DFT results

formula  symmetry  system  functional  cohesive energy [eV per atom]  experimental value
rutile TiO<sub>2</sub>  -  r²SCAN-relaxed geometry  diffusion Monte Carlo  6.52  cohesive energy = 6.5805 eV per atom (rutile, 0 K)
dolomite CaMg(CO<sub>3</sub>)<sub>2</sub>  R-3  -  r2SCAN  5.93  -
β-tungsten oxide (W<sub>10</sub>O<sub>29</sub>)  -  -  r2SCAN+rVV10  6.59  -
ReCl<sub>3</sub>  R-3m  -  r2SCAN  3.74  cohesive energy = 3.65 eV per atom (heats of formation)